Computed values

| Crystal | Symmetry | Theory | Result |
|---|---|---|---|
| TaNiPt6 | Fmmm, No. 69 | DFT (r2SCAN) | average Ta Bader charge 1.82 e; average Ni Bader charge 0.31 e; average Pt Bader charge -0.35 e |
| LaY2Ag2 | Cmcm, No. 63 | DFT (r2SCAN) | average La Bader charge 1.09 e; average Y Bader charge 1.05 e; average Ag Bader charge -1.57 e |
| Li3TmAs2 | P-3m1 | DFT (r2SCAN) | average Li Bader charge 0.85 e; average Tm Bader charge 1.77 e; average As Bader charge -2.16 e |
| LiZr3Ir4 | I4/mmm | DFT (r2SCAN) | average Li Bader charge 0.86 e; average Zr Bader charge 1.76 e; average Ir Bader charge -1.53 e |
| Ti10Sn3Sb3 | P-62m, No. 189 | DFT (r2SCAN) | average Ti Bader charge 0.99 e; average Sn Bader charge -1.63 e; average Sb Bader charge -1.69 e |
| Y3PtSe2 | Fddd, No. 70 | DFT (r2SCAN) | average Y Bader charge 1.79 e; average Pt Bader charge -2.37 e; average Se Bader charge -1.51 e |
| Bi2ScIrO8 | Cmmm | DFT (r2SCAN) | average Bi Bader charge 2.31 e; average Sc Bader charge 2.15 e; average Ir Bader charge 2.03 e; average O Bader charge -1.10 e |
| CsTl2InF6 | R-3m, No. 166 | DFT (r2SCAN) | average Cs Bader charge 0.93 e; average Tl Bader charge 0.85 e; average In Bader charge 2.16 e; average F Bader charge -0.80 e |
| Hf2SbSe6 | C2/m, No. 12 | r2SCAN+rVV10 | average Hf Bader charge 2.08 e; average Sb Bader charge 1.15 e; average Se Bader charge -0.88 e |
| pyrochlore iron trifluoride | - | r2SCAN+U | average Fe Bader charge 2.18 e; average F Bader charge -0.73 e |
| C11H19NO6 | P21 | r2SCAN+rVV10 | average C Bader charge 0.64 e; average H Bader charge 0.08 e; average O Bader charge -1.20 e; average N Bader charge -1.29 e |
| Cs4Zn2PbGe | Amm2, No. 38 | DFT (r2SCAN) | average Cs Bader charge 0.67 e; average Zn Bader charge -0.20 e; average Pb Bader charge -1.14 e; average Ge Bader charge -1.12 e |